| formula | symmetry | case | method | remark | result |
|---|---|---|---|---|---|
| InBSb2 | #115 | -0.8% uniaxial strain along [001] | DFT (LDA) | - | density of electronic states g(E) within roughly 0.2 eV on either side of the Fermi level 0.103 states/eV per atom; strain energy Es 0.330 meV per atom; uniaxial stress (tension positive) -0.630 GPa |
| MgLaPt2Al2 | P-3m1 | - | rev-vdW-DF2 | - | density of electronic states g(E) within roughly 0.2 eV on either side of the Fermi level 0.597 states/eV per atom |
| HfCo2Si2 | #139 | +1.5% biaxial strain in the (100) plane | DFT-PBEsol | - | density of electronic states g(E) within roughly 0.2 eV on either side of the Fermi level 0.496 states/eV per atom; strain energy Es 6.256 meV per atom; ⟨σ∥⟩ (tension positive) 5.131 GPa |
| AuNi4Hf | #216 | - | OFR2 | - | density of electronic states g(E) within roughly 0.2 eV on either side of the Fermi level 0.619 states/eV per atom |
| Pb2SiGe2 | #8 | - | DFT-HSE06 | - | density of electronic states g(E) within roughly 0.2 eV on either side of the Fermi level 0.121 states/eV per atom |
| AlB2-type CaSi2 | - | - | DFT (LDA) | - | density of electronic states g(E) within roughly 0.2 eV on either side of the Fermi level 0.495 states/eV per atom; mean Fermi velocity ⟨vF⟩ 6.550 10⁵ m/s |
| Ta2SiGe | #38 | - | optB88-vdW | doubtful: it relaxed to a cell whose proportions differ from the given one's by over 8% | density of electronic states g(E) within roughly 0.2 eV on either side of the Fermi level 0.727 states/eV per atom; mean Fermi velocity ⟨vF⟩ 3.710 10⁵ m/s |
| IrB2 | #194 | - | DFT (LDA) | - | density of electronic states g(E) within roughly 0.2 eV on either side of the Fermi level 0.391 states/eV per atom |
| Sn4Cu2In | #166 | on the lattice of AgCu2Sn4 | DFT-PBEsol | - | density of electronic states g(E) within roughly 0.2 eV on either side of the Fermi level 0.350 states/eV per atom |
| MnHgCdMgO4 | #8 | on the lattice of MgCdHgZnO4 | DFT-HSE06 | - | density of electronic states g(E) within roughly 0.2 eV on either side of the Fermi level 0.070 states/eV per atom; spin polarization near the Fermi level 74.93 %; largest on-site spin moment 4.105 Bohr magnetons |
| AlGa3As3N | #160 | - | DFT-r2SCAN | - | density of electronic states g(E) within roughly 0.2 eV on either side of the Fermi level 0.060 states/eV per atom |
| CuCoHf2Ge2 | #156 | - | DFT-PBEsol | - | density of electronic states g(E) within roughly 0.2 eV on either side of the Fermi level 0.250 states/eV per atom; Voigt–Reuss–Hill shear modulus 90.63 GPa; modulus of elasticity (Hill average) 228.4 GPa; elastic stiffness c11 289.2 GPa; elastic stiffness c12 123.9 GPa; elastic stiffness c13 95.12 GPa |
| Ge9C | #160 | -1.6% uniaxial strain along [0001] | GFN1-xTB (tight binding) | - | density of electronic states g(E) within roughly 0.2 eV on either side of the Fermi level 0.148 states/eV per atom; strain energy Es 2.156 meV per atom; uniaxial stress (tension positive) -1.841 GPa |
| Pt2Ti2Sr | #139 | - | MS1 | - | density of electronic states g(E) within roughly 0.2 eV on either side of the Fermi level 0.647 states/eV per atom |
| Al4NiLaGe2 | #166 | -1% biaxial strain in the (0001) plane | DFT-HSE06 | - | density of electronic states g(E) within roughly 0.2 eV on either side of the Fermi level 0.169 states/eV per atom; strain energy Es 2.567 meV per atom; ⟨σ∥⟩ (tension positive) -2.147 GPa |
| Al3ZnY2 | #156 | - | DFT-r2SCAN | - | density of electronic states g(E) within roughly 0.2 eV on either side of the Fermi level 0.413 states/eV per atom; Drude plasma energy ħω_p averaged over directions 3.526 eV; ab-plane unscreened plasma frequency 3.869 eV; c-axis unscreened plasma energy 2.712 eV; orientation-averaged ρλ product 20.56 10⁻¹⁶ Ω m²; basal-plane ρλ 17.84 10⁻¹⁶ Ω m² |
| ZrHf2SeTe5 | #156 | at 8 GPa | rVV10 | - | density of electronic states g(E) within roughly 0.2 eV on either side of the Fermi level 0.315 states/eV per atom |
| Nb4Au3 | P6/mmm | - | MS-PBEl | doubtful | density of electronic states g(E) within roughly 0.2 eV on either side of the Fermi level 0.908 states/eV per atom |
| PtRhRuV | #47 | - | DFT-PBEsol | - | density of electronic states g(E) within roughly 0.2 eV on either side of the Fermi level 0.588 states/eV per atom; mean Fermi velocity ⟨vF⟩ 4.682 10⁵ m/s; Voigt–Reuss–Hill shear modulus 187.6 GPa; modulus of elasticity (Hill average) 465.9 GPa; Poisson's ratio (Hill) 0.241; longitudinal sound speed in the polycrystalline material 6.318 km/s |
| Ta2CrIr | P4/mmm | -3.6% biaxial strain in the (001) plane, other dimensions held | DFT-HSE06 | - | density of electronic states g(E) within roughly 0.2 eV on either side of the Fermi level 0.356 states/eV per atom; mean Fermi velocity ⟨vF⟩ 4.886 10⁵ m/s |
| PbMn3 | #194 | - | DFT-PBEsol | - | density of electronic states g(E) within roughly 0.2 eV on either side of the Fermi level 1.340 states/eV per atom; spin polarization near the Fermi level 37.88 %; Voigt–Reuss–Hill shear modulus 58.34 GPa; modulus of elasticity (Hill average) 152.7 GPa; elastic stiffness c11 189.7 GPa; elastic stiffness c12 88.28 GPa |
| AlGaNi2 | #194 | - | HISS | - | density of electronic states g(E) within roughly 0.2 eV on either side of the Fermi level 0.296 states/eV per atom |
| ZnCaCN | #129 | - | vdW-DF3-opt2 | - | density of electronic states g(E) within roughly 0.2 eV on either side of the Fermi level 0.235 states/eV per atom |
| AlWTiC | #164 | - | mBEEF | - | density of electronic states g(E) within roughly 0.2 eV on either side of the Fermi level 0.307 states/eV per atom |
| Ag2CuCoCa4N2 | #139 | - | BEEF-vdW | - | density of electronic states g(E) within roughly 0.2 eV on either side of the Fermi level 0.460 states/eV per atom; spin polarization near the Fermi level -28.64 %; largest on-site spin moment 1.452 Bohr magnetons |
| Al5Ba | #191 | - | DFT-r2SCAN | - | density of electronic states g(E) within roughly 0.2 eV on either side of the Fermi level 0.405 states/eV per atom; Drude plasma energy ħω_p averaged over directions 6.193 eV; ab-plane unscreened plasma frequency 7.257 eV; c-axis unscreened plasma energy 3.116 eV; orientation-averaged ρλ product 12.24 10⁻¹⁶ Ω m²; basal-plane ρλ 9.302 10⁻¹⁶ Ω m² |
| GaCo5 | #65 | - | DFT-PBEsol | - | density of electronic states g(E) within roughly 0.2 eV on either side of the Fermi level 1.318 states/eV per atom; spin polarization near the Fermi level -65.60 %; Voigt–Reuss–Hill shear modulus 84.29 GPa; modulus of elasticity (Hill average) 223.5 GPa; largest on-site spin moment 1.465 Bohr magnetons; Poisson's ratio (Hill) 0.326 |
| AlMoV4 | #123 | at 6 GPa | DFT-PBEsol | - | density of electronic states g(E) within roughly 0.2 eV on either side of the Fermi level 0.774 states/eV per atom |
| RuAlAs | #129 | - | HSEsol | - | density of electronic states g(E) within roughly 0.2 eV on either side of the Fermi level 0.135 states/eV per atom; Voigt–Reuss–Hill shear modulus 84.49 GPa; modulus of elasticity (Hill average) 216.1 GPa; elastic stiffness c11 267.3 GPa; elastic stiffness c12 127.5 GPa; elastic stiffness c13 81.56 GPa |
| GaTiSi | #63 | +0.8% uniaxial strain along [010] | DFT-HSE06 | - | density of electronic states g(E) within roughly 0.2 eV on either side of the Fermi level 0.353 states/eV per atom; strain energy Es 0.546 meV per atom; uniaxial stress (tension positive) 1.317 GPa |
| Ni2HfCa | #123 | - | WC | - | density of electronic states g(E) within roughly 0.2 eV on either side of the Fermi level 0.637 states/eV per atom; mean Fermi velocity ⟨vF⟩ 4.106 10⁵ m/s |
| ReB2-type RuB2 | - | +2% uniaxial strain along [0001], other dimensions held | DFT (LDA) | doubtful | density of electronic states g(E) within roughly 0.2 eV on either side of the Fermi level 0.359 states/eV per atom |